Simulation summary

[AM05] HZO (R-3m, rhombohedral) (remark: doubtful: it includes the strain energy of another functional's geometry): ΔE_f = -3.40 eV per atom
[DFT (PBEsol)] NbTa5C6 (P-3m1): ΔE_f = -0.67 eV per atom
[DFT (PBE)] ScGaN2 (P3m1) (remark: doubtful: it includes the strain energy of another functional's geometry): ΔE_f = -1.17 eV per atom
[AM05] ZrSi5N8 (Pm, monoclinic) (remark: doubtful: it includes the strain energy of another functional's geometry): ΔE_f = -1.20 eV per atom
[PBE+D3(BJ)] Al2Se2Te (R3m, rhombohedral): ΔE_f = -0.60 eV per atom
[DFT (PBE)] Sr2Zr2O3S3 (Pmmm): ΔE_f = -2.34 eV per atom
[DFT (PBEsol)] InGaTe3 (R32) (remark: doubtful: it includes the strain energy of another functional's geometry): ΔE_f = -0.14 eV per atom
[r2SCAN meta-GGA] SnGeSSe (R3m): ΔE_f = -0.28 eV per atom
[DFT (PBE)] 211 MAX phase Nb2AlC: ΔE_f = -0.60 eV per atom
[SevenNet-0 (machine-learned potential)] Fe7Pt8Ni (Cmmm, orthorhombic): ΔE_f = -0.17 eV per atom
[DFT (PBE)] Li2Ba3Ni2Sn8 (C2/m): ΔE_f = -0.49 eV per atom
[MACE-MPA-0 (machine-learned potential)] VSe (P63/mmc) (remark: not the ground state): ΔE_f = -0.49 eV per atom